DFT results

PBEsol run on Ni4Sn (space group R-3m), same cell size and shape as Cu4Sn finished: density of states within about 0.2 eV of the Fermi level = 1.648 states/eV per atom, spin polarisation near the Fermi level = -67.83 %, largest spin moment on one atom = 0.706 μB
PBEsol+DMFT run on Co3InMn2 (space group Cmmm), same cell size and shape as Mn2Co3Al finished: largest lasting moment of a d shell in the paramagnet = 3.070 μB, largest instantaneous moment of a d shell = 3.330 μB
MS1 run on Mg4In3Sn (space group P4/mmm), on the lattice of Mg4In3Ga (remark: doubtful) finished: density of states within about 0.2 eV of the Fermi level = 0.380 states/eV per atom
SevenNet-0 (machine-learned potential) run on O7Sb2Sn2 (space group C2/m) (remark: without LO-TO splitting) finished: top optical phonon = 605 cm⁻¹